DFT results

[r2SCAN+rVV10] monoclinic Tl₃Tb₂HoSe₆ (C2/m): formation energy = -1.61 eV/atom
[r2SCAN+rVV10] orthorhombic KAg₃Cl₆ (Cmmm): formation energy = -0.95 eV/atom
[DFT-r2SCAN] monoclinic CoNiAs₄ (P2/m): formation energy = -0.28 eV/atom
[DFT-r2SCAN] rhombohedral Pb₄Eu₃BiO₁₄ (R3̄m): formation energy = -1.81 eV/atom
[DFT-r2SCAN] orthorhombic CuAlSnSe₄ (Imma): formation energy = -0.60 eV/atom
[DFT-r2SCAN] tetragonal La₂Ir₃AuSn₄ (P4̄m2): formation energy = -0.65 eV/atom
[DFT-r2SCAN] orthorhombic Ta₁₁Ru (Immm): formation energy = -0.10 eV/atom
[r2SCAN+rVV10] monoclinic ScCl₅ (P2/m): formation energy = -1.68 eV/atom
[r2SCAN+U] rhombohedral Li₃Co₄O₈ (R3̄m): formation energy = -1.54 eV/atom
[DFT-r2SCAN] tetragonal Pd₂MnAl (P4/mmm): formation energy = -0.73 eV/atom
[DFT-r2SCAN] orthorhombic Mg₅PtAu₂ (Pbam): formation energy = -0.59 eV/atom
[DFT-r2SCAN] tetragonal Rh₃In (I4/mmm): formation energy = -0.21 eV/atom
[r2SCAN+rVV10] ErYNCl3 (C2/m): formation energy = -2.54 eV/atom
[r2SCAN+rVV10] orthorhombic SrGdAgSe₂S (Cmcm): formation energy = -1.79 eV/atom
[r2SCAN+rVV10] triclinic C₁₀H₁₂I₂N₂ (P1̄): formation energy = -0.12 eV/atom
[DFT-r2SCAN] Sr2CaPd6Pt3 (R-3m): formation energy = -0.58 eV/atom